* PtZn3 (space group I4/mmm): r²SCAN a 3.838 Å, c lattice constant 15.17 Å, crystallographic density D_x 11.63 g/cc, average distance from each atom to its closest neighbor 2.680 Å, shortest nearest-neighbor distance 2.676 Å
* MnRb2Se2 (space group Ibam), Co-for-Mn substitution, 1 in 6: r²SCAN (remark: not the ground state) a 7.286 Å, b 13.79 Å, c lattice constant 6.622 Å, mean dopant–neighbour distance over the 4 closest atoms 2.489 Å, volumetric strain based on volume per atom -0.852 %
* ordered PtS0.75Se1.25, nanosheet: r²SCAN a 3.639 Å, b 12.61 Å, out-of-plane distance between the outermost atoms 2.779 Å
* Ba3O9W2 (space group R-3c), Na-for-Ba substitution, 1 in 6: HSE06 a 10.16 Å, c lattice constant 14.31 Å, volumetric strain based on volume per atom 1.720 %
* MoS10Ta2W2 (space group Cm): r²SCAN+D3(BJ) a 27.16 Å, b 3.232 Å, c lattice constant 6.383 Å, crystallographic density D_x 6.891 g/cc, average distance from each atom to its closest neighbor 2.418 Å, cell angle beta (conventional cell) 99.60 °
* MgZn2-type BaMg2: r²SCAN a 6.658 Å, c lattice constant 10.56 Å, crystallographic density D_x 3.047 g/cc, average distance from each atom to its closest neighbor 3.402 Å, shortest nearest-neighbor distance 3.201 Å [experiment: a = 6.649, c = 10.676 Å (MgZn2 type (C14))]
* CsCl-type CoGa, Hg-for-Ga substitution, 1 in 16: r²SCAN a 2.863 Å, mean dopant–neighbour distance over the 8 closest atoms 2.570 Å, volumetric strain based on volume per atom 2.038 %
* MgZn6O7 (space group R3): r²SCAN a 8.518 Å, c lattice constant 7.886 Å